- Rh(100): Rh(C2H4)(acac)* -> Rh(C2H4)* + acac*, acac: acetylacetonate: rev-vdW-DF2 Rh-O distance in the transition state (breaking bond) 2.85 Å, magnitude of the transition state's imaginary frequency (rigid slab) 51 cm-1, net Bader charge on the adsorbate in the transition state -0.70 e, zero-point correction to the forward barrier -0.03 eV
- a-In–Ga–Zn–O with cation ratio In:Ga:Zn = 3:2:1, Ga atom (bonded to 4 O; 3.71 Å from the defect) at interstitial H (charge +1; as a hydroxyl; nearest metals Zn at 2.4 Å, In at 2.6 Å, Zn at 2.8 Å, Ga at 3.2 Å and Ga at 3.4 Å): LAK on r2SCAN geometries (remark: such values missed their lab check; a learned potential made the glass) quadrupole coupling C_Q of ⁷¹Ga 23.3 MHz
- hydroxyl-covered monoclinic ZrO2(-111) with a bridging OH density of 4.5 × 10¹⁴ cm⁻², surface Zr atom (bonded to 6 O; 1.4 Å below the adsorbate-free surface's top heavy atom) beside intact adsorbed acetone, 0.75 nm⁻² coverage: PBEsol ΔSCF on r2SCAN+rVV10 geometries (remark: its lab check passed, but had no case like this; its calibration, in a metal, may not carry over; a bond of the surface opens; less sure for a transition metal in a compound) core-level Zr 3d5/2 binding energy (from the vacuum level of the adsorbate-free surface, calibrated to one measured line) 186.14 eV
- α-cristobalite SiO2(101) with 4.9 single silanols per nm², band of the Al-O stretch of OH bonded to Al and Hf (mixed with the Hf-O stretch of OH bonded to Al and Hf; Hf-O stretch of OH bonded to Hf and Si; one mode per cell) at the reacting site after the step Hf-O-H* + AlMe3 → Hf-O-AlMe2* + CH4 (earlier: HfCl4 binds at O-H and loses Cl as HCl, then H2O replaces the grafted group's Cl with OH, releasing HCl (three times)), 1.6 nm² cell: rev-vdW-DF2 (remark: not checked against measurements; the product may have lower forms; less sure, as it couples to atoms that were held) infrared intensity (per cell, field normal to the surface) 4.2 km/mol
- gallium antimonide GaSb in F-43m, Sb primary knock-on atom (PKA), single 14.3 eV recoil along [-0.2 -1 -0.57] in a 144-atom cell at 0 K, 4-fold Ga coordination, launched 29° from the vector to a bonded neighbour, initial line of flight passing 1.3 Å from the Ga atom 2.3 Å ahead: r2SCAN molecular dynamics distance of the struck atom from its site (at 865.62 fs) 0.30 Å
- diamond-cubic Ge in Fd-3m, Sn on Ge's site next to interstitial H, at the measured lattice, charge 0, spin 1/2, about C3v symmetry, nucleus: Ge with 3 Ge at 2.43 to 2.45 Å and 1 Sn at 2.60 Å, 2.6 Å from the atom with the most spin, mean of 3 alike: hybrid DFT (HSE06) (remark: this charge is never the stable one; sensitive to the k-mesh; rough, as it's sensitive to the k-mesh; the isotropic part lacks core polarization) isotropic ⁷³Ge hyperfine coupling a -5.26 MHz, axial ⁷³Ge hyperfine coupling b (A∥ = a + 2b) -1.49 MHz
- aqueous F⁻ etching of the Si-N bond in the SiF2-NH segment of the cyclic silicon nitride model cluster SiF2NH(SiH2NH)3, 3 additional explicit water molecules, 1 M etchant, associative mechanism: PBE0-D3(BJ)/SMD//B3LYP-D4 (remark: this method missed its lab check) Gibbs energy of the third transition state relative to the separated reactants (Si-F forms, 25 °C) 63.7 kJ/mol, Gibbs energy of the fourth intermediate relative to the separated reactants (adduct, 25 °C) 18.1 kJ/mol, Gibbs energy of the fourth transition state relative to the separated reactants (Si-N breaks, 25 °C) 32.0 kJ/mol, Gibbs energy of the product complex relative to the separated reactants (25 °C) -25.9 kJ/mol
- a-In–Ga–Zn–O with cation ratio In:Ga:Zn = 1:3:2, O atom (bonded to 1 Ga and 3 Zn; 2.54 Å from the defect) at an O vacancy (charge 0; the missing O was bonded to 3 Ga; nearest metals Ga at 1.6 Å, Ga at 2.5 Å, Zn at 2.6 Å, Ga at 2.6 Å and Ga at 3.3 Å): DFT (r2SCAN) (remark: such values missed their lab check; a learned potential made the glass) quadrupole coupling C_Q of ¹⁷O -3.87 MHz, field-gradient asymmetry η 0.56
- bare (0001)-oriented β-Si3N4 surface, F atom (in F4Mo; bonded to Mo; F-Mo 1.82 Å) of reacted MoF6 (split into F3Mo (on N) and 3 × F (on Si)), 0.67 nm⁻² coverage: r2SCAN on r2SCAN+rVV10 geometries (remark: the surface is metastable, as it has a lower form; other products may be lower) Bader charge of F (ground state) -0.54 e
- diamond (C), O–vacancy defect pair (O_C–V_C), net magnetization 2 μB (q = 0), 3 μB (q = -1): DFT (r2SCAN) (remark: the spin is unsure) mass-weighted displacement ΔQ between the charge states (0/-1) 1.55 amu^½ Å, largest displacement of an atom between the charge states (0/-1) 0.29 Å
- aqueous cleavage of the Ga-O bond of Ga(OH)2(H2O)-OZn(OH)(H2O)2 (a cluster model of an oxide of In, Ga, Zn or Sn, such as IGZO or ITO) by HF with H3O⁺, 3 additional explicit water molecules, 1 M preassociated etchant, incoming ligand binds to the metal first: B3LYP-D4/C-PCM (remark: this method missed its lab check; the metal has fewer neighbors than in many solids, so may react far more easily than its film; the metal may hold too few waters; ωB97M-V's barriers on metals are below measured ones; forms with a further bridge, which can be much lower, were left out) Gibbs energy rise at 25 °C (between the two points that set ωB97M-V's barrier) 50.6 kJ/mol
- first intermediate in the aqueous cleavage of the Ge-Ge bond of Ge(GeH3)(OH)2-GeH3 (a cluster model of germanium) by HF2⁻, 4 further explicit waters, etchant at 1 mol/L, associative path; at this point: adduct: B3LYP-D4/C-PCM Ge-Ge distance (bond to the leaving group) 2.441 Å, Ge-F distance (new bond) 2.078 Å, angle between the new bond and the bond to the leaving group 87 degrees
- pristine NiAl(110), ordered monolayer of the thiol C12H23F3S (R-SH → RS* + ½ H2, R = 12,12,12-trifluorododecyl), 4.33 molecules/nm², 1 per cell: BEEF-vdW on rev-vdW-DF2 geometries (remark: not checked against measurements) reaction energy per molecule (from the uncoated surface and the gas, negative if favourable) -1.65 eV, work function of the uncoated surface 4.93 eV
- clean Au(111), Si atom (in ClH2Si; bonded to 2 H and Cl, and to Au of the surface) of the adsorbed product of the step SiH2Cl2 → SiH2Cl* + Cl*, 0.86 nm⁻² coverage: r2SCAN on r2SCAN+rVV10 geometries (remark: the real surface's full reconstruction is left out; the product may have lower forms) Bader charge of Si (ground state) 2.44 e, Bader charge of Si (with the core hole, counting its charge) 1.40 e, adsorbate's gain of Bader electrons with the core hole (which overstates the charge transfer) 1.12
- ferroelectric LiNbO3 in R3c, Cd-for-Nb substitution: hybrid DFT (HSE06) distance from the Cd atom to its nearest neighbour, O (charge -3) 2.16 Å, displacement of the Cd atom from the lattice site (charge -3) 0.01 Å
- tungsten carbide WC in P-6m2, one Ar atom captured by the W monovacancy: RPBE on rescaled r2SCAN geometries (remark: not checked against measurements; the small cell strains the interstitial, raising its energy) log10 of the vacancies per host atom needed to trap half of the Ar (100 °C) -119.0, log10 of the vacancies per host atom needed to trap half of the Ar (400 °C) -66.1, log10 of the vacancies per host atom needed to trap half of the Ar (800 °C) -41.5